DFT results

[GW (G₀W₀@r²SCAN)] Os3 P8 Ru1 [No. 10], start: r²SCAN: calculated energy gap = 1.08 eV
[HSE06 hybrid DFT] KNdCl4 [P4/mmm] (remark: 4f levels left out): calculated energy gap = 4.87 eV
[G0W0 with spin-orbit coupling] CaY2O4 [Fd-3m]: calculated energy gap = 6.47 eV
[HSE06 hybrid DFT] K1 O3 Rb1 Sn2 [No. 166]: calculated energy gap = 1.59 eV
[G0W0 with spin-orbit coupling] Al1 As2 Ga1 Se4 Zn4 [No. 6]: calculated energy gap = 2.25 eV
[HSE06 hybrid DFT] Mo2 O8 Th1 [No. 19]: calculated energy gap = 5.13 eV
[DD-r²SCANH with spin-orbit coupling] Au1 O2 Sc1 [No. 166]: calculated energy gap = 2.99 eV
[r2SCAN meta-GGA] CuPt2O6 [Pnnm]: calculated energy gap = 0.00 eV